compound  system  method  remark  result
amorphous In-Ga-Zn oxide (In:Ga:Zn = 5:1:6)  O atom (neighbours In at 2.16 Å (which has 5 O), In at 2.19 Å (6 O), In at 2.25 Å (6 O), In at 2.26 Å (6 O)), defect-free, quenched sample 6, 1 eV broadening, energy scale calibrated to ZnO's measured peak  r2SCAN with half a core hole  such values missed their lab check; a learned potential made the glass  onset energy of the oxygen K-edge NEXAFS spectrum at the 0.25 Mb level 531.72 eV; centroid energy of the O K-edge absorption spectrum between 528 and 548 eV 537.99 eV; oxygen K-edge absorption peak energy (1st of 2 peaks) 534.1 eV; O K-edge photoabsorption peak location (no. 2 of 2) 537.0 eV
amorphous InGaZnO4 (cooled at 3 K/ps)  O atom (neighbours Ga at 1.90 Å (which has 4 O), In at 2.18 Å (5 O), In at 2.27 Å (6 O), In at 2.27 Å (5 O)), defect-free, quenched sample 3, 1 eV broadening, energy scale calibrated to ZnO's measured peak  r2SCAN with half a core hole  such values missed their lab check; a learned potential made the glass  onset energy of the oxygen K-edge NEXAFS spectrum at the 0.25 Mb level 532.11 eV; centroid energy of the O K-edge absorption spectrum between 528 and 548 eV 538.69 eV; oxygen K-edge absorption peak energy (1st of 3 peaks) 534.6 eV; O K-edge photoabsorption peak location (no. 2 of 3) 538.6 eV; O K-edge XANES peak position (peak 3 of 3) 547.3 eV
amorphous Ga-Zn-O with Ga:Zn = 1:5  O atom (neighbours Zn at 2.01 Å (which has 4 O), Zn at 2.01 Å (4 O), Zn at 2.02 Å (4 O), Zn at 2.06 Å (4 O)), pristine, quenched model 4, 1 eV broadening, energies calibrated against the measured ZnO peak  LAK with a full core hole on r2SCAN geometries  such values missed their lab check; a learned potential made the glass  onset energy of the oxygen K-edge NEXAFS spectrum at the 0.25 Mb level 531.96 eV; centroid energy of the O K-edge absorption spectrum between 528 and 548 eV 538.17 eV; oxygen K-edge absorption peak energy (1st of 2 peaks) 534.3 eV; O K-edge photoabsorption peak location (no. 2 of 2) 544.3 eV
amorphous In-Zn-O with In:Zn = 1:5  O atom (neighbours Zn at 1.96 Å (which has 4 O), Zn at 1.97 Å (4 O), Zn at 2.02 Å (5 O), In at 2.14 Å (6 O)), pristine, quenched model 5, 1 eV broadening, energies calibrated against the measured ZnO peak  LAK with a full core hole on r2SCAN geometries  such values missed their lab check; a learned potential made the glass  onset energy of the oxygen K-edge NEXAFS spectrum at the 0.25 Mb level 532.12 eV; centroid energy of the O K-edge absorption spectrum between 528 and 548 eV 538.61 eV; oxygen K-edge absorption peak energy (1st of 3 peaks) 534.7 eV; O K-edge photoabsorption peak location (no. 2 of 3) 537.4 eV; O K-edge XANES peak position (peak 3 of 3) 546.5 eV
non-crystalline In–Ga–Zn oxide with [In]:[Ga]:[Zn] = 2:3:1  O atom (of a hydroxyl; neighbours Ga at 1.88 Å (which has 5 O), In at 2.21 Å (6 O); H at 0.971 Å; 0.97 Å from the defect) at interstitial H (charge +1; as a hydroxyl; nearest metals Ga at 2.4 Å, In at 2.4 Å, Zn at 2.5 Å, Ga at 2.6 Å and Ga at 2.9 Å), 1 eV broadening applied, energy calibrant: measured ZnO peak  LAK with a full core hole on r2SCAN geometries  such values missed their lab check; a learned potential made the glass  onset energy of the oxygen K-edge NEXAFS spectrum at the 0.25 Mb level 533.78 eV; centroid energy of the O K-edge absorption spectrum between 528 and 548 eV 539.40 eV; oxygen K-edge absorption peak energy (1st of 3 peaks) 536.4 eV; O K-edge photoabsorption peak location (no. 2 of 3) 539.4 eV; O K-edge XANES peak position (peak 3 of 3) 543.4 eV
non-crystalline In–Ga–Zn oxide with [In]:[Ga]:[Zn] = 3:1:1  O atom (neighbours Zn at 1.84 Å (which has 4 O), Ga at 1.87 Å (4 O), In at 2.16 Å (6 O); 2.16 Å from the defect) at an O vacancy (charge +2; the missing O was bonded to 1 In, 1 Ga and 1 Zn; nearest metals In at 2.1 Å, Ga at 2.1 Å, Zn at 2.4 Å, In at 3.2 Å and Ga at 3.3 Å), 1 eV broadening applied, energy calibrant: measured ZnO peak  r2SCAN with half a core hole  such values missed their lab check; a learned potential made the glass  onset energy of the oxygen K-edge NEXAFS spectrum at the 0.25 Mb level 531.75 eV; centroid energy of the O K-edge absorption spectrum between 528 and 548 eV 538.98 eV; oxygen K-edge absorption peak energy (1st of 4 peaks) 533.4 eV; O K-edge photoabsorption peak location (no. 2 of 4) 535.0 eV; O K-edge XANES peak position (peak 3 of 4) 536.5 eV; O K-edge NEXAFS peak position (4th of 4) 543.8 eV
non-crystalline In–Ga–Zn oxide with [In]:[Ga]:[Zn] = 1:4:1  O atom (neighbours Ga at 1.87 Å (which has 5 O), Ga at 2.10 Å (5 O), In at 2.18 Å (6 O)), pristine, quenched model 5, 1 eV broadening, energies calibrated against the measured ZnO peak  r2SCAN with a full core hole  such values missed their lab check; a learned potential made the glass  onset energy of the oxygen K-edge NEXAFS spectrum at the 0.25 Mb level 531.66 eV; centroid energy of the O K-edge absorption spectrum between 528 and 548 eV 538.05 eV; oxygen K-edge absorption peak energy (1st of 3 peaks) 533.6 eV; O K-edge photoabsorption peak location (no. 2 of 3) 536.7 eV; O K-edge XANES peak position (peak 3 of 3) 538.5 eV
amorphous In-Zn-O with In:Zn = 2:1  O atom (neighbours In at 2.17 Å (which has 5 O), In at 2.18 Å (4 O), In at 2.26 Å (6 O), In at 2.30 Å (6 O); 3.77 Å from the defect) at an O vacancy (charge 0; the missing O was bonded to 2 In and 1 Zn; nearest metals In at 1.5 Å, In at 1.9 Å, Zn at 2.1 Å, Zn at 3.6 Å and In at 3.6 Å), 1 eV broadening applied, energy calibrant: measured ZnO peak  LAK with a full core hole on r2SCAN geometries  such values missed their lab check; a learned potential made the glass; includes a lasting rearrangement of the glass  onset energy of the oxygen K-edge NEXAFS spectrum at the 0.25 Mb level 531.44 eV; centroid energy of the O K-edge absorption spectrum between 528 and 548 eV 537.95 eV; oxygen K-edge absorption peak energy (1st of 2 peaks) 533.3 eV; O K-edge photoabsorption peak location (no. 2 of 2) 538.8 eV
non-crystalline In–Ga–Zn oxide with [In]:[Ga]:[Zn] = 2:1:2  O atom (neighbours Zn at 1.93 Å (which has 4 O), In at 2.09 Å (5 O), In at 2.09 Å (5 O), In at 2.41 Å (6 O)), pristine, quenched model 2, 1 eV broadening, energies calibrated against the measured ZnO peak  r2SCAN with half a core hole  such values missed their lab check; a learned potential made the glass  onset energy of the oxygen K-edge NEXAFS spectrum at the 0.25 Mb level 531.25 eV; centroid energy of the O K-edge absorption spectrum between 528 and 548 eV 538.78 eV; oxygen K-edge absorption peak energy (1st of 4 peaks) 532.8 eV; O K-edge photoabsorption peak location (no. 2 of 4) 534.8 eV; O K-edge XANES peak position (peak 3 of 4) 539.2 eV; O K-edge NEXAFS peak position (4th of 4) 542.9 eV
amorphous In-Zn-O with In:Zn = 1:2  O atom (neighbours In at 2.04 Å (which has 5 O), Zn at 2.07 Å (5 O), In at 2.09 Å (6 O)), pristine, quenched model 1, 1 eV broadening, energies calibrated against the measured ZnO peak  LAK with a full core hole on r2SCAN geometries  such values missed their lab check; a learned potential made the glass  onset energy of the oxygen K-edge NEXAFS spectrum at the 0.25 Mb level 530.95 eV; centroid energy of the O K-edge absorption spectrum between 528 and 548 eV 538.24 eV; oxygen K-edge absorption peak energy (1st of 3 peaks) 533.0 eV; O K-edge photoabsorption peak location (no. 2 of 3) 534.9 eV; O K-edge XANES peak position (peak 3 of 3) 540.5 eV
non-crystalline In–Ga–Zn oxide with [In]:[Ga]:[Zn] = 1:3:2  mean spectrum of 8 random O atoms, pristine, quenched model 7, 1 eV broadening, energies calibrated against the measured ZnO peak  LAK with a full core hole on r2SCAN geometries  such values missed their lab check; a learned potential made the glass  onset energy of the oxygen K-edge NEXAFS spectrum at the 0.25 Mb level 532.49 eV; centroid energy of the O K-edge absorption spectrum between 528 and 548 eV 538.72 eV; oxygen K-edge absorption peak energy (1st of 2 peaks) 534.9 eV; O K-edge photoabsorption peak location (no. 2 of 2) 537.5 eV
amorphous In-Ga-O with In:Ga = 2:1  hydroxyl's O at interstitial H (charge +1)  LAK with a full core hole on r2SCAN geometries  such values missed their lab check; a learned potential made the glass; some sites include a lasting rearrangement of the glass  O K-edge XAS onset energy averaged over the 11 sites coordinated by 3 In (at a cross section of 0.25 Mb, broadened by 1 eV, aligned to the experimental ZnO peak) 533.43 eV; mean O K-edge onset energy of the 3 sites coordinated by 1 In and 1 Ga (at a cross section of 0.25 Mb, 1 eV broadening, aligned to the experimental ZnO peak) 533.53 eV; mean O K-edge onset energy of the 7 sites coordinated by 1 In and 2 Ga (at a cross section of 0.25 Mb, 1 eV broadening, aligned to the experimental ZnO peak) 534.03 eV; center of gravity of the O K-edge absorption from 528 to 548 eV (mean of 33 sites, 1 eV broadening, energy scale calibrated to the measured ZnO peak) 539.44 eV; O K-edge XANES centroid energy (min. of 33 sites, range 528–548 eV, broadening 1 eV, calibrated to the expt. ZnO peak) 538.78 eV; O K-edge absorption centroid (528–548 eV, 1 eV broadening, calibrated to the measured ZnO peak, maximum over 33 sites) 540.21 eV